Computed values

Cd3In (space group Pm-3m) | HSE06 (remark: not checked against measurements; the lattice has imaginary phonons at 295 K in one or more functionals) | ρ₀λ figure of merit in the constant-mean-free-path approximation: 8.45 ×10⁻¹⁶ Ω m²
the reaction SiF(CH3)3* → Si(CH3)3* + F* on Ru(0001) | optB88-vdW//rev-vdW-DF2 (remark: the same calculation in rev-vdW-DF2 missed its lab check; a lower path, on which other bonds change too, may exist; only an estimate, as no saddle converged) | forward barrier E_a,fwd, referenced to the adsorbed reactant: 1.25 eV | apparent activation energy relative to the gas-phase reactant: 0.67 eV
the gas-phase dissociative ionization e⁻ + SOF3 → SOF2⁺ + F + 2 e⁻ | ωB97M-V//ωB97X-D3(BJ) (remark: not checked against measurements) | minimum energy thermochemically required for the reaction at 0 K: 13.10 eV
an intermediate of the gas-phase addition MoOF4 + BH3 → MoH(BH2O)F4, singlet, with both the old and the new bonds | ωB97M-V//ωB97X-D3(BJ) (remark: not checked against measurements) | relative enthalpy ΔH at 298 K (isolated reactants taken as zero): -13.8 kJ mol⁻¹
gaseous Zn(NEt2)⁺, triplet, cation of: (diethylamido)zinc | ωB97X-D3(BJ) (remark: the ion is at best metastable) | internuclear separation R(Zn–N): 2.065 Å
α-cristobalite SiO2(101) with 4.9 single silanols per nm², band of the O-H stretch of OH bonded to Hf and Si (one mode per cell) at the reacting site before the step Hf-O-H* + HfCl4 → Hf-O-HfCl3* + HCl (earlier: HfCl4 binds at O-H and loses Cl as HCl, then H2O replaces the grafted group's Cl with OH, releasing HCl (three times)), 1.6 nm² cell | r2SCAN+rVV10 (remark: not checked against measurements) | out-of-plane IR intensity per cell: 14 km/mol
V_O with added Cl near the a-Al2O3/a-InGaZnO4 interface, in the amorphous InGaZnO4, 6.4 Å away from interface 1 | HSE06 (remark: one site in one model) | spin-only total magnetic moment of the supercell, charge state +3: 0.00 Bohr magnetons | nearest-neighbor distance of the Cl atom, to O, charge state +3: 1.656 Å | IAO charge of the Cl atom, charge state +3: 0.31 e
bare alpha-Al2O3 (0001), surface Al atom (bonded to 3 O, and to Cl of the adsorbate; 0.3 Å above the adsorbate-free surface's top heavy atom) beside reacted GeCl4 (split into Cl3Ge (on Al and O) and Cl (on Al)), adsorbate coverage of 0.73 per nm² | r2SCAN ΔSCF on r2SCAN+rVV10 geometries (remark: its lab check passed, but had no case like this; its calibration, in a metal, may not carry over; other products may be lower) | aluminum 2p3/2 ionisation energy referred to the adsorbate-free surface's vacuum level after calibration against a single measured line: 78.88 eV
heavily tellurium-doped InP (F-43m, 1.2×10²¹ dopant atoms/cm³ on 6.25% of the phosphorus sites), non-SOC calculation, ordered array of charge-neutral dopants, undoped r2SCAN+rVV10 cell parameters | LAK on r2SCAN geometries (remark: the same calculation in HSE06 missed its lab check) | calculated band gap change of the undoped host at the same electron concentration in a jellium background: -0.007 eV
V2N (space group P-31m), H migration by the interstitial mechanism, at the highest saddle for diffusion within the (001) plane, H next to 3 V | r2SCAN | nearest H–V separation: 1.64 Å | d(H–nearest ideal V site): 1.46 Å | H jump distance: 1.58 Å
beta-Si3N4, tin atom occupying a silicon lattice site (Sn_Si), charge state -1, total spin 1/2, point group approx. Cs | PBEsol on HSE06 geometries (remark: this charge is never the stable one) | total spin-up minus spin-down population of the N atoms: 0.55 electrons | total spin-up minus spin-down population of the Si atoms: 0.08 electrons | total spin-up minus spin-down population of the Sn atoms: 0.37 electrons
gas-phase reaction ZrI4 + H2S → ZrI3(SH) + HI | transition-state theory on PBE0-D3(BJ) (remark: not checked against measurements; the saddle lies below the separated products; the barrier from the reactants' complex may be much higher) | log10 of the reaction frequency per molecule (s⁻¹) in 100 Pa of co-reactant at 200 °C: -2.3 | log10 of the reaction frequency per molecule (s⁻¹) in 100 Pa of co-reactant at 300 °C: -1.3 | log10 of the reaction frequency per molecule (s⁻¹) in 100 Pa of co-reactant at 400 °C: -0.6
SnO2 (P42/mnm) with Cl on 3.12% of the O sites (1.7×10²¹ cm⁻³), periodic array of neutral dopants, at the undoped r2SCAN lattice, site symmetry mm2, no spin-orbit coupling | TASK on r2SCAN geometries (remark: the same calculation in HSE06 missed its lab check; another form is close in energy, and other methods may prefer it) | calculated change in E_g with doping (host-like valence edge to host-like conduction edge): -0.047 eV
2×1 reconstruction of the clean Si(001) surface, reaction PH3(g) → PH2* + H* (dissociative adsorption; PH2 goes to the Si atom and H to the P atom) at the two atoms of one dimer (bare Si and bare P), 2.36 nm² supercell | RPBE//r2SCAN+rVV10 (remark: r2SCAN+rVV10 missed its lab check on barriers; a lower path may exist) | energy of the transition state above the separated reactants: 0.35 eV | reverse reaction barrier: 1.35 eV
an adlayer of atomic F on Si-terminated TiSi(210) (axes b < c < a), 0.97 nm² cell | r2SCAN+rVV10//rev-vdW-DF2 (remark: not checked against measurements; the surface itself rearranges; at best metastable in rev-vdW-DF2; may be far too high, as forms that rebuild the surface were set aside) | average formation energy per adsorbate at a coverage of 18.5 nm⁻², relative to gas-phase F2: -3.79 eV
non-crystalline In–Ga–Zn oxide with [In]:[Ga]:[Zn] = 2:1:2, O atom (bonded to 1 In, 2 Ga and 1 Zn; 3.90 Å from the defect) at an O vacancy (charge +2; the missing O was bonded to 2 In, 1 Ga and 1 Zn; nearest metals Zn at 2.0 Å, Ga at 2.4 Å, In at 2.4 Å, In at 2.4 Å and Zn at 3.2 Å) | r2SCAN (remark: such values missed their lab check; a learned potential made the glass; includes a lasting rearrangement of the glass; the sign means little, as η is near 1) | nuclear quadrupole coupling constant C_Q of ¹⁷O: 2.87 MHz | EFG tensor asymmetry: 0.99
first transition state in the aqueous cleavage of the Si-N bond of Si(NHSiH3)2F-NHSiH3 (a cluster model of silicon nitride) by HF with H3O⁺, 3 further explicit waters, etchant at 1 mol/L, its parts already together, associative path; at this point: Si-F forms | ωB97M-V/SMD//B3LYP-D4 | Wiberg bond order between the central Si and the leaving N: 0.56 | IAO charge on the central Si atom: 1.86 e | charge of the departing N atom in the intrinsic atomic orbital basis: -0.96 e | Si-F Wiberg bond order (forming bond): 0.10
a-ZrO2/a-Al2O3 interface with a nearby oxygen vacancy, z = 5.7 Å into a-ZrO2 (z = 0 at interface 1), bonding neighbors: 3 Zr | TASK (remark: one site in one model; the glass itself may hold the carrier; a lower structure may be missing; the same calculation in HSE06 missed its lab check) | ε(+2/+1) − E_VBM, a-ZrO2: 3.96 eV
zinc-blende SiGe (space group F-43m), interstitial Si, an ordered alloy, charge +1, spin 1/2, about C1 symmetry, nucleus: Si with 4 Ge at 2.39 to 2.41 Å, 3.29 Å from the atom with the most spin | HSE06 (remark: this charge is never the stable one; sensitive to the k-mesh) | spin density integrated over the atom's Voronoi cell: 0.011 electrons | s-projected spin magnetization within the atom's PAW sphere: 0.002 electrons | PAW-sphere p spin population of the atom: -0.001 electrons | N_d↑ − N_d↓ in the atom's PAW sphere: 0.001 electrons
acid hydrolysis of the Si-O bond in the silicon oxynitride cluster model Si(NH2)2(OH)-OSiH3 by aqueous H3O⁺, explicit solvation by 3 further H2O, 1 mol dm⁻³ etchant, by an associative mechanism | DLPNO-CCSD(T)/CBS//B3LYP-D4 plus ωB97M-V/SMD solvation (remark: this method missed its lab check; the change with temperature is unreliable; probably overstates the barrier, as another protonated group would leave first) | log10 of the Eyring rate constant per bond (s⁻¹) at 80 °C and 1 M etchant: 2.6 | log10 of the Eyring rate constant per bond (s⁻¹) at 160 °C and 1 M etchant: 4.2
gas-phase reaction Ni(dmamp)2 + H2O → Ni(OH)(dmamp) + Hdmamp, dmamp: 1-dimethylamino-2-methyl-2-propoxo | r2SCAN-D4//PBE0-D3(BJ) (remark: not checked against measurements; a ground state's spin is unsure; the program warned about an electronic state) | ΔrH(298 K): 94.3 kJ mol⁻¹
clean W(110) single-crystal surface, ordered monolayer of the phosphonic acid C2H7O3P (R-PO(OH)2 → RPO3H* + ½ H2, R = ethyl), 4.72 molecules/nm², 1 per cell | optB88-vdW on rev-vdW-DF2 geometries (remark: not checked against measurements) | monolayer formation energy per molecule from the uncoated substrate and the vapor (negative values favorable): -3.08 eV
NiCp2 adsorbed on bare RuAl(110), adsorbed without dissociation, 1.00/nm² | r2SCAN+rVV10 (remark: partly dissociated, with a bond stretched by over 18%) | adsorbate net charge from Bader analysis: -1.80 e | adsorption-induced work function change: -1.13 eV | magnitude of the net Hirshfeld spin moment on the adsorbate: 0.01 Bohr magnetons
amorphous TiO2 film surface with an areal OH density of 4.1/nm², reaction O-H* + TiCl4 → O-TiCl3* + HCl, A = 1.46 nm², P = 10 Pa | transition-state theory on r2SCAN+rVV10 (remark: not checked against measurements; one patch of a glass that a learned potential made) | Arrhenius activation energy for desorption of the gaseous product at 250 °C: 0.40 eV | log₁₀ of the Arrhenius prefactor for desorption of the gaseous reaction product, in s⁻¹, at 250 °C: 15.2 | log10 of the rate coefficient for desorption of the gaseous product in s⁻¹ at 250 °C: 11.4
cyclo[CH(SiCl2)CHCHCHCH] adsorbed on Ni/Si-terminated NiSi(010) (axes b < a < c) | r2SCAN+rVV10//rev-vdW-DF2 (remark: the same calculation in rev-vdW-DF2 missed its lab check) | formation energy ΔE_f with respect to gaseous HCl, SiH4, CH4 and H2: 1.82 eV
cubic diamond (C), interstitial nitrogen atom (N_i), defect charge +1, carrier-phonon scattering not included | HSE06 (partly with r2SCAN force constants) + T-matrix and Boltzmann transport (remark: the same calculation in r2SCAN missed its lab check on dopants that give free carriers; from a small supercell, whose images affect the defect strongly) | 300 K lattice thermal conductivity at a defect density of 1E17 cm-3: 2590 W/m·K | k_L (300 K, defect conc. 1e18 cm⁻³): 2390 W/m·K | phonon contribution to the thermal conductivity at 300 K with 1 × 10¹⁹ defects per cm³: 1570 W/m·K | κ_ph (T = 300 K, N_def = 1 × 10²⁰ cm⁻³): 584 W/m·K
phenol adsorbed on bare NiAl(110), adsorbed without dissociation, 1.08/nm² | r2SCAN+rVV10 (remark: this method missed its lab check) | E_ads (negative for stable adsorption): -0.77 eV
gas-phase dissociation RhCp(PMe3)⁺ → Rh(PMe3) + Cp⁺ | ωB97M-V//ωB97X-D3(BJ) (remark: not checked against measurements) | dissociation energy at 0 K: 5.55 eV
coherently strained Al0.25Ga0.75N on GaN(0001), Ga atom (bonded to 4 N at 1.95 to 1.97 Å; 4.9 Å from the defect's centre; 1.0 Å into the Al0.25Ga0.75N from the interface at the N face (000-1) of GaN) at interstitial H (charge -1; 0.3 Å into the Al0.25Ga0.75N from the interface at the N face (000-1) of GaN) in a stack | HSE06 ΔSCF (remark: atoms' shifts narrowly missed their lab check; one small model of the interface; the alloy is an ordered stand-in) | XPS binding-energy shift of Ga 2p from the same atom's defect-free value: -0.31 eV
wurtzite AlN with Zn on 18.8% of the cation sites and compensating vacancies on 6.25% of the N sites, stress-free, one quasi-random Al39Zn9N45 cell | r2SCAN (remark: the same calculation in r2SCAN+rVV10 missed its lab check) | kt²: 6.5 %
CH3Br* → CH3* + Br* on the Si-terminated (10-11) surface of hexagonal MoSi2 | harmonic transition-state theory on r2SCAN+rVV10//rev-vdW-DF2 (remark: the same calculation in rev-vdW-DF2 missed its lab check on barriers) | log₁₀ of the forward rate constant k_f (s⁻¹) at 200 °C: 3.3 | log₁₀ of the forward rate constant k_f (s⁻¹) at 300 °C: 4.8 | log₁₀ of the forward rate constant k_f (s⁻¹) at 400 °C: 5.8 | log10 of the reaction probability per gas-surface collision at 300 °C: -6.4
P21/c Hf0.5Zr0.5O2 with 3.12% of the cations replaced by Al and 3.12% by Ta, unstressed, disorder represented by a single Hf15Zr15AlTaO64 quasirandom cell | r2SCAN (remark: not checked against measurements) | shortest cell edge in the pseudocubic setting: 5.118 Å | middle pseudocubic lattice parameter: 5.174 Å | longest pseudocubic lattice parameter: 5.312 Å